Calculated properties

Within WC, MgYRh2Ga2 in P-3m1, no. 164 is found to have a computed band gap of 0.00 eV.
CuNi5Al2 in I4/mmm, no. 139 was studied in DFT-r2SCAN, where its density equals 7.710 g/cm³, its mean distance to the nearest neighbour equals 2.487 Å, its lattice constant a equals 5.063 Å, its lattice constant c equals 6.906 Å and its mean distance from the Cu site to its 12 nearest neighbours equals 2.502 Å.
PtNi7B4 in Cmm2, no. 35 was studied in DFT-r2SCAN, where its density of states within about 0.4 eV of the Fermi level equals 0.607 states/eV per atom, its shear modulus (Hill average) equals 90.76 GPa, its Young's modulus (Hill average) equals 245.3 GPa, its Poisson's ratio (Hill average) equals 0.351, its longitudinal speed of sound in a polycrystal equals 6.311 km/s and its transverse speed of sound in a polycrystal equals 3.022 km/s.
Within LDA (VWN), B8 MgTe (+1.5% biaxial strain in the (0001) plane) is found to have a mean electron effective mass of 0.28 electron masses.
Within BEEF-vdW, MoP in P6_3/mmc, no. 194 is found to have a formation energy of -0.59 eV per atom.
Ir4Zn3Sn in I4/mmm was studied in r²SCAN+rVV10, where its formation energy equals -0.23 eV per atom.
Within DFT-PBEsol, MgAl2SiO6 in R-3, no. 148 is found to have an elastic Debye temperature of 956.5 K.
Within MACE-MPA-0 (machine-learned potential), ScIrRu2 in P4/mmm, no. 123 is found to have a shear modulus (Hill average) of 75.30 GPa, a Young's modulus (Hill average) of 201.4 GPa, an elastic constant C11 of 263.1 GPa, an elastic constant C12 of 193.7 GPa, an elastic constant C13 of 170.2 GPa and an elastic constant C33 of 266.6 GPa.